Computed values

Al0.9375Ga0.0625As/Ge0.875Sn0.125 heterostructure grown on Ge(110)
functional: HSE06 + SOC
remark: this method failed a lab check: barrier for electrons
conduction band offset ΔE_c (positive if lower in Al0.9375Ga0.0625As): -0.226 eV

β-Mo2N (001) on top of trirutile MgTa2O6 (100)
functional: r2SCAN+rVV10 with HSE06 band edges
remark: this method failed a lab check: a barrier's change between two metals on one substrate
electron Schottky barrier: 0.647 eV
hole Schottky barrier: 3.80 eV

Mo (110)–SnS2 monolayer interface
functional: r2SCAN+rVV10 with HSE06 band edges
remark: the sheet didn't stay whole; this method failed a lab check: a barrier's change between two contacts, against spectra
electron Schottky barrier: 0.934 eV
hole Schottky barrier: 1.53 eV

rock-salt TbAs (100) on top of hexagonal NaO (10-10)
functional: r2SCAN+rVV10 with HSE06 band edges
remark: this method failed a lab check: a barrier's change between two metals on one substrate; 4f levels left out
electron Schottky barrier: 0.937 eV
hole Schottky barrier: 3.04 eV

In0.9375Ga0.0625P0.4375Sb0.5625/InP0.875Sb0.125 heterostructure grown on GaSb(001)
functional: HSE06 + SOC
conduction band offset ΔE_c (positive if lower in In0.9375Ga0.0625P0.4375Sb0.5625): -0.136 eV
valence band offset ΔE_v (positive if lower in InP0.875Sb0.125): 0.438 eV
calculated band gap of In0.9375Ga0.0625P0.4375Sb0.5625: 0.394 eV
calculated band gap of InP0.875Sb0.125: 0.696 eV

rhombohedral NaScO2 (0001) deposited on trigonal Si3N4 (10-10)
functional: r2SCAN+rVV10
interface separation energy: 2.33 J m-2
closest atomic contact across the interface: 1.63 Å
interface dipole barrier: -4.47 eV

orthorhombic La3TaO7 (001) deposited on tetragonal CuInS2 (110)
functional: r2SCAN+rVV10
interface separation energy: 1.05 J m-2
closest atomic contact across the interface: 2.08 Å
interface dipole barrier: -1.90 eV

cubic TiRu (100) deposited on rhombohedral CaGa2As2 (11-20)
functional: r2SCAN+rVV10
remark: this method failed a lab check: work of separation
interface separation energy: 3.17 J m-2